Calculated properties

Ni₃Al [Fm3̄m] | LDA | density of states within about 0.2 eV of the Fermi energy 0.668 states/eV per atom | average electron speed at the Fermi level 3.257 10⁵ m/s
YNi2Ge2 [I4/mmm] | PBEsol | density of states within about 0.2 eV of the Fermi energy 0.677 states/eV per atom